Simulation summary

freestanding (112)-oriented tetragonal ZrO2 (P42/nmc) thin film with a thickness of 12 cation layers, Miller indices referred to a 3.6 × 3.6 × 5.2 Å cell, clean surface by one-shot HSE06 on r2SCAN+rVV10 orbitals and geometries (remark: this method missed its lab check; the k-mesh can miss a band edge) → ionisation energy from the bulk band edge (mean of both faces) 7.80 eV
a free-standing (101) film of 3 cation layers cut from monoclinic (P21/c) HfO2, bare by r2SCAN+rVV10 (remark: not checked against measurements; the film left that phase as it relaxed, and what it became depends on the search; the k-mesh can miss a band edge) → energy from the valence band maximum to the vacuum level (average of both surfaces) 7.78 eV, average electron affinity (EA) of the top and bottom surfaces 3.32 eV, calculated electronic band gap (counting any surface states) 4.46 eV
isolated slab with 6 metal-atom layers built from bulk antipolar Pbca Hf0.5Zr0.5O2 in the (100) orientation, +1.5% equibiaxial strain, adsorbate-free, plane-by-plane Hf/Zr alternation, hkl relative to a 10.0 × 5.2 × 5.1 Å cell by one-shot HSE06 on r2SCAN+rVV10 orbitals and geometries (remark: not checked against measurements; the k-mesh can miss a band edge) → energy from the valence band maximum to the vacuum level (average of both surfaces) 8.15 eV, average electron affinity (EA) of the top and bottom surfaces 2.91 eV, calculated electronic band gap (counting any surface states) 5.24 eV
a free-standing (001) film of 6 cation layers cut from polar orthorhombic (Pca21) HfO2, polar axis c, 1×2 cell, with 2 × (OH⁻ added on the positive face and H⁺ added on the negative face), doped with 2 Dy for Hf and 1 O vacancy per 52 Å² cell, dopants in the outermost cation layer at the polarization's negative face by one-shot HSE06 on r2SCAN+rVV10 orbitals and geometries (remark: not checked against measurements; sensitive to the arrangement of H; the k-mesh can miss a band edge; 4f levels left out) → ionization potential of the positively poled surface 7.63 eV, ionization potential (IP) of the negative polar face 6.65 eV, P+ surface electron affinity 2.64 eV, depth of the conduction band minimum below the vacuum level of the negative polar face 1.66 eV, calculated electronic band gap (counting any surface states) 4.99 eV
Pbcn TiO2 (110) slab model (α-PbO2 prototype, 3 cation layers, no substrate), Miller indices referred to a 4.5 × 5.5 × 4.9 Å cell, clean surface by one-shot HSE06 on r2SCAN+rVV10 orbitals and geometries (remark: not checked against measurements; the k-mesh can miss a band edge) → energy from the valence band maximum to the vacuum level (average of both surfaces) 8.32 eV
substrate-free alpha-Al2O3 film (R-3c corundum) with (11-20) orientation and 6 layers of cations, each surface loses 2 O per 36 Å² cell and gains 2 F per O lost, hkl referred to a 4.8 × 4.8 × 13.0 Å cell by r2SCAN+rVV10 (remark: not checked against measurements; the k-mesh can miss a band edge) → energy from the valence band maximum to the vacuum level (average of both surfaces) 9.30 eV, average electron affinity (EA) of the top and bottom surfaces 3.20 eV, calculated electronic band gap (counting any surface states) 6.10 eV